Computed values

monoclinic Hg4O2TeS in #8 by MACE-MPA-0 (machine-learned potential) → Voigt–Reuss–Hill shear modulus 8.46 GPa, Hill-averaged Young's modulus 24.11 GPa, highest Γ-point phonon frequency of the simulation cell 351.9 1/cm, Poisson's ratio (Voigt–Reuss–Hill average) 0.425, longitudinal wave velocity of the polycrystalline aggregate 2.742 km/s, aggregate shear-wave velocity V_S 0.989 km/s